We ran HSE06+D3(BJ) on TiPtO₄ (C2/m) and found that its calculated electronic band gap is 2.82 eV. When MnAl₂Ge (Cmcm) is calculated with PBEsol+DMFT, the largest lasting magnetic moment of any d shell in the paramagnetic regime is 0.660 μB, the largest instantaneous d-shell magnetic moment is 1.968 μB and the mass enhancement factor is 1.925. When Zr3S2Se2Te2 (P-3m1) (-1% biaxial strain in the (0001) plane) is calculated with r2SCAN+D3(BJ), the strain perpendicular to the (0001) plane is 0.559 %. When aluminum nitride (R3m) is calculated with mBJ (remark: doubtful), the average electron effective mass is 0.51 m_e. We ran optB86b-vdW on PdSe (R-3m) (on the lattice of PtSe) and found that its near-Fermi-level density of states (DOS, window half-width ≈ 0.2 eV) is 0.576 states/eV per atom and its average band velocity magnitude at EF is 6.244 10⁵ m/s. When C₄H₅NO₄S (P1̄) is calculated with HSE06+D3, the calculated lowest direct bandgap is 5.015 eV. When TaMoRh₈ (Cmmm) (+2% biaxial strain in the (001) plane) is calculated with PET-OMat-S (machine-learned potential), the atomic volume is 14.9 Å^3/atom. We ran r2SCAN meta-GGA on Cu2SnTe3 (Cm) (Cm order) and found that its atomic volume is 28.8 Å^3/atom. When Ti2IrPtNi2Ga2 (P-4m2) is calculated with GGA-PBEsol, the atomic volume is 13.6 Å^3/atom. When TaTiW₂Mo₂ (I4/mmm) is calculated with EAM (force field), the atomic volume is 16.4 Å^3/atom. We ran v2-sregTM on CrNi3 (P63/mmc) (remark: not the ground state) and found that its near-Fermi-level density of states (DOS, window half-width ≈ 0.2 eV) is 1.157 states/eV per atom, its spin polarization near EF is 75.72 % and its largest on-site spin moment is 1.965 μB. We ran MACE-MPA-0 (machine-learned potential) on Sc₂AlN₃ (Cm) and found that its B0 is 142 GPa. We ran PBEsol+DMFT on Fe₃Co₂Ni₇ (C2) and found that its largest lasting magnetic moment of any d shell in the paramagnetic regime is 2.428 μB and its largest instantaneous d-shell magnetic moment is 2.690 μB. When SnHgSeTe (I4̄m2) is calculated with r2SCAN meta-GGA, the near-Fermi-level density of states (DOS, window half-width ≈ 0.2 eV) is 0.271 states/eV per atom. When NaGaCl3Br (Cm) (-1.2% uniaxial strain along [010]) is calculated with r2SCAN meta-GGA, the atomic volume is 29.6 Å^3/atom. When Cu₃AgO₄ (Cmmm) is calculated with r2SCAN meta-GGA, the mass density is 6.459 g cm⁻³, the average nearest-neighbor distance is 1.934 Å, the unit-cell parameter a is 5.721 Å, the lattice parameter b is 10.65 Å and the lattice parameter c is 3.058 Å. We ran HSE06 hybrid DFT on Hf₄ZrSe₈Te₂ (P3m1) (remark: doubtful: it includes the strain energy of another functional's geometry) and found that its enthalpy of formation is -1.43 eV atom⁻¹. We ran GGA-PBEsol on Pb₂SiTeSe₃ (P2₁/m) (on the lattice of Ba2SiTeSe3) (remark: doubtful) and found that its reciprocal of the direction-averaged inverse hole effective mass is 0.969 m_e. We ran GGA-PBEsol on In₃AlGaP₂As₃ (Pm) (-1.6% uniaxial strain along [001]) and found that its average electron effective mass is 0.04 m_e. We ran r2SCAN meta-GGA on Cr₂Mn₃Al (P4/mmm) (+1.5% biaxial strain in the (100) plane) and found that its lattice parameter c is 8.652 Å, its mass density is 7.162 g cm⁻³, its average nearest-neighbor distance is 2.409 Å, its shortest center-to-vertex distance in the Mn coordination polyhedron is 2.358 Å, its first-shell Mn bond distance (max.) is 2.849 Å and its strain perpendicular to the (100) plane is -0.860 %. When Fe₂Co₃Al (C2/m) is calculated with PET-OMat-S (machine-learned potential), the atomic volume is 11.6 Å^3/atom. When PbNb2O2F8 (P-1) is calculated with DSH, the calculated electronic band gap is 7.77 eV. When Rh5Cu4 (I4/mmm) is calculated with GGA-PBEsol, the atomic volume is 12.7 Å^3/atom. When ScTa2Al4 (I4/mmm) (on the lattice of ScTa2Ga4) is calculated with GGA-PBEsol, the near-Fermi-level density of states (DOS, window half-width ≈ 0.2 eV) is 0.393 states/eV per atom.